DFT results

## tetragonal Ag<sub>4</sub>HfSc in P4/mmm
r2SCAN meta-GGA results
crystallographic density D<sub>x</sub>: 9.824 g/cm^3
average nearest-neighbor distance: 2.893 Å
cell length a: 3.527 Å
lattice constant c: 8.900 Å
average of the 10 shortest interatomic distances from the Ag site: 2.913 Å

## monoclinic Zr<sub>2</sub>S<sub>3</sub>Se in Pm
r2SCAN+rVV10 results
crystallographic density D<sub>x</sub>: 4.193 g/cm^3
average nearest-neighbor distance: 2.582 Å
cell length a: 5.968 Å
cell parameter along the b axis: 3.702 Å
lattice constant c: 6.410 Å
β (conventional cell): 90.10 deg

## tetragonal CoRh<sub>2</sub>Hf in P4/mmm
r2SCAN meta-GGA results
crystallographic density D<sub>x</sub>: 12.51 g/cm^3
average nearest-neighbor distance: 2.711 Å
cell length a: 4.024 Å
lattice constant c: 3.633 Å
average of the 12 shortest interatomic distances from the Co site: 2.756 Å

## In3VNi2Se6 in P-62m
r2SCAN meta-GGA results
crystallographic density D<sub>x</sub>: 6.191 g/cm^3
average nearest-neighbor distance: 2.571 Å
cell length a: 5.873 Å
lattice constant c: 8.858 Å
mean separation ⟨d⟩ between vanadium and its 6 closest neighbors: 2.437 Å
mean separation ⟨d⟩ between nickel and its 6 closest neighbors: 2.452 Å

## trigonal PbSr<sub>2</sub>S<sub>3</sub> in P-3m1
r2SCAN meta-GGA results
crystallographic density D<sub>x</sub>: 4.839 g/cm^3
average nearest-neighbor distance: 3.008 Å
cell length a: 4.261 Å
lattice constant c: 10.45 Å
average of the 6 shortest interatomic distances from the Sr site: 3.010 Å

## rhombohedral PdV<sub>2</sub>N in R3m
r2SCAN meta-GGA results
crystallographic density D<sub>x</sub>: 8.027 g/cm^3
average nearest-neighbor distance: 2.159 Å
cell length a: 2.862 Å
lattice constant c: 19.45 Å
average of the 3 shortest interatomic distances from the V site: 1.977 Å

## cubic Cu<sub>5</sub>Y in F-43m
r2SCAN meta-GGA results
crystallographic density D<sub>x</sub>: 7.952 g/cm^3
average nearest-neighbor distance: 2.590 Å
cell length a: 6.977 Å
average of the 16 shortest interatomic distances from the Y site: 2.927 Å

## orthorhombic In<sub>3</sub>Pd<sub>3</sub>Pt<sub>3</sub>Sc<sub>2</sub>Zr in Imm2
r2SCAN meta-GGA results
crystallographic density D<sub>x</sub>: 11.23 g/cm^3
average nearest-neighbor distance: 2.823 Å
cell length a: 4.638 Å
cell parameter along the b axis: 13.92 Å
lattice constant c: 6.552 Å
mean separation ⟨d⟩ between scandium and its 8 closest neighbors: 2.846 Å

## rhombohedral B<sub>4</sub>NP<sub>2</sub>As in R3m
r2SCAN meta-GGA results
crystallographic density D<sub>x</sub>: 3.735 g/cm^3
average nearest-neighbor distance: 1.835 Å
cell length a: 3.132 Å
lattice constant c: 30.48 Å
mean first-shell distance ⟨R⟩ for the B site: 1.901 Å

## monoclinic Be<sub>2</sub>Rb<sub>2</sub>BrCl<sub>5</sub> in Cm
r2SCAN meta-GGA results
crystallographic density D<sub>x</sub>: 2.639 g/cm^3
average nearest-neighbor distance: 2.290 Å
cell length a: 13.77 Å
cell parameter along the b axis: 6.921 Å
lattice constant c: 5.893 Å
β (conventional cell): 91.10 deg

## monoclinic SnLiCsBr<sub>4</sub>Cl<sub>2</sub> in C2
HSE06 hybrid DFT results
crystallographic density D<sub>x</sub>: 3.275 g/cm^3
average nearest-neighbor distance: 2.649 Å
cell length a: 6.822 Å
cell parameter along the b axis: 12.00 Å
lattice constant c: 8.048 Å
β (conventional cell): 92.37 deg

## rhombohedral Ga<sub>4</sub>P<sub>3</sub>As in R-3m
DFT (PBEsol) results
crystallographic density D<sub>x</sub>: 5.446 g/cm^3
average nearest-neighbor distance: 2.535 Å
cell length a: 3.620 Å
lattice constant c: 36.00 Å
average of the 6 shortest interatomic distances from the Ga site: 2.575 Å

## monoclinic SnAl<sub>4</sub>O<sub>8</sub> in C2/m
r2SCAN meta-GGA results
crystallographic density D<sub>x</sub>: 4.293 g/cm^3
average nearest-neighbor distance: 1.821 Å
cell length a: 11.66 Å
cell parameter along the b axis: 2.998 Å
lattice constant c: 9.366 Å
β (conventional cell): 123.1 deg

## hexagonal PtRhTi<sub>2</sub>Si<sub>2</sub> in P-6m2
DFT (PBEsol) results
crystallographic density D<sub>x</sub>: 8.879 g/cm^3
average nearest-neighbor distance: 2.512 Å
cell length a: 4.254 Å
lattice constant c: 5.370 Å
average of the 11 shortest interatomic distances from the Si site: 2.685 Å

## trigonal SrAs<sub>2</sub>O<sub>6</sub> in P-31m
r2SCAN meta-GGA results
crystallographic density D<sub>x</sub>: 4.935 g/cm^3
average nearest-neighbor distance: 1.914 Å
cell length a: 4.871 Å
lattice constant c: 5.460 Å
mean separation ⟨d⟩ between arsenic and its 6 closest neighbors: 1.838 Å
observed: a = 4.85, c = 5.41 Å (PbSb2O6 type)

## triclinic CuHSe in P-1
r2SCAN+D3(BJ) results
crystallographic density D<sub>x</sub>: 4.600 g/cm^3
average nearest-neighbor distance: 1.836 Å
cell length a: 3.761 Å
cell parameter along the b axis: 3.761 Å
lattice constant c: 8.448 Å
average of the 4 shortest interatomic distances from the Cu site: 2.393 Å

## orthorhombic AuYSrSe<sub>3</sub> in Cmcm
HSE06 hybrid DFT results
crystallographic density D<sub>x</sub>: 6.631 g/cm^3
average nearest-neighbor distance: 2.737 Å
cell length a: 4.141 Å
cell parameter along the b axis: 13.80 Å
lattice constant c: 10.70 Å
mean separation ⟨d⟩ between gold and its 4 closest neighbors: 2.620 Å

## tetragonal Al<sub>2</sub>RhTi in I4/mmm, external pressure of 4.5 GPa
r2SCAN meta-GGA results
crystallographic density D<sub>x</sub>: 5.992 g/cm^3
average nearest-neighbor distance: 2.644 Å
average of the 12 shortest interatomic distances from the Al site: 2.768 Å

## tetragonal In<sub>2</sub>Cd<sub>3</sub>MgCa<sub>6</sub> in I4mm
r2SCAN meta-GGA results
crystallographic density D<sub>x</sub>: 4.048 g/cm^3
average nearest-neighbor distance: 3.308 Å
cell length a: 5.445 Å
lattice constant c: 23.01 Å
mean separation ⟨d⟩ between indium and its 8 closest neighbors: 3.328 Å

## trigonal Sr<sub>2</sub>CaSb<sub>2</sub> in P-3m1
DFT (PBEsol) results
crystallographic density D<sub>x</sub>: 4.304 g/cm^3
average nearest-neighbor distance: 3.266 Å
cell length a: 5.436 Å
lattice constant c: 6.918 Å
average of the 12 shortest interatomic distances from the Ca site: 3.617 Å

## Sc3CuO6 in P-1
DFT (PBEsol) results
crystallographic density D<sub>x</sub>: 4.556 g/cm^3
average nearest-neighbor distance: 1.951 Å
cell length a: 3.256 Å
cell parameter along the b axis: 5.129 Å
lattice constant c: 6.577 Å
mean first-shell distance ⟨R⟩ for the Sc site: 2.151 Å

## hexagonal Ta<sub>2</sub>Hf in P6/mmm
r2SCAN meta-GGA results
crystallographic density D<sub>x</sub>: 15.16 g/cm^3
average nearest-neighbor distance: 2.835 Å
cell length a: 4.875 Å
lattice constant c: 2.876 Å
average of the 11 shortest interatomic distances from the Ta site: 3.014 Å

## cubic TaPbO<sub>3</sub> in Pm-3m
r2SCAN meta-GGA results
crystallographic density D<sub>x</sub>: 10.87 g/cm^3
average nearest-neighbor distance: 2.195 Å
cell length a: 4.054 Å
average of the 6 shortest interatomic distances from the Ta site: 2.027 Å

## tetragonal CuIrZn<sub>4</sub> in I4/mmm
r2SCAN meta-GGA results
crystallographic density D<sub>x</sub>: 8.788 g/cm^3
average nearest-neighbor distance: 2.524 Å
cell length a: 6.087 Å
lattice constant c: 5.277 Å
average of the 15 shortest interatomic distances from the Zn site: 3.179 Å

## orthorhombic Fe<sub>2</sub>LaSbAs in Cmcm
DFT (PBEsol) results
crystallographic density D<sub>x</sub>: 7.961 g/cm^3
average nearest-neighbor distance: 2.556 Å
cell length a: 6.012 Å
cell parameter along the b axis: 10.63 Å
lattice constant c: 5.839 Å
average of the 8 shortest interatomic distances from the Fe site: 2.673 Å

## triclinic Ga<sub>3</sub>Sb<sub>3</sub>Te<sub>4</sub>Se<sub>2</sub> in P-1
DFT (PBEsol) results
crystallographic density D<sub>x</sub>: 6.425 g/cm^3
average nearest-neighbor distance: 2.912 Å
cell length a: 7.315 Å
cell parameter along the b axis: 7.325 Å
lattice constant c: 7.341 Å
average of the 6 shortest interatomic distances from the Sb site: 3.022 Å

## HfTa2Ti3N6 in P-6m2
r2SCAN meta-GGA results
crystallographic density D<sub>x</sub>: 10.40 g/cm^3
average nearest-neighbor distance: 2.161 Å
cell length a: 2.974 Å
lattice constant c: 16.01 Å
average of the 6 shortest interatomic distances from the Ti site: 2.148 Å

## NaAg2TiF7 in Cm
DFT (PBEsol) results
crystallographic density D<sub>x</sub>: 4.854 g/cm^3
average nearest-neighbor distance: 2.039 Å
cell length a: 7.848 Å
cell parameter along the b axis: 6.863 Å
lattice constant c: 5.329 Å
β (conventional cell): 90.20 deg

## SrMgAl4 in P6/mmm, -1% uniaxial strain along [11-20]
r2SCAN meta-GGA results
remark: doubtful: the k-mesh, or the interpolation on it, may be too coarse
crystallographic density D<sub>x</sub>: 2.705 g/cm^3
average nearest-neighbor distance: 2.853 Å
smallest first-neighbour distance of strontium: 3.450 Å
average strain perpendicular to the loading direction: 0.622 %

## L12 Pd<sub>3</sub>Cr
r2SCAN meta-GGA results
remark: not the ground state
crystallographic density D<sub>x</sub>: 10.46 g/cm^3
average nearest-neighbor distance: 2.752 Å
cell length a: 3.891 Å
average of the 12 shortest interatomic distances from the Cr site: 2.752 Å

## hexagonal Pt<sub>2</sub>AsTe in P-6m2
r2SCAN meta-GGA results
crystallographic density D<sub>x</sub>: 12.36 g/cm^3
average nearest-neighbor distance: 2.704 Å
cell length a: 4.053 Å
lattice constant c: 5.598 Å
average of the 8 shortest interatomic distances from the Pt site: 2.745 Å

## monoclinic Tl<sub>2</sub>KRbBr<sub>2</sub>Cl<sub>2</sub> in P2/m
HSE06 hybrid DFT results
crystallographic density D<sub>x</sub>: 4.272 g/cm^3
average nearest-neighbor distance: 3.313 Å
cell length a: 8.156 Å
cell parameter along the b axis: 4.724 Å
lattice constant c: 8.156 Å
β (conventional cell): 109.1 deg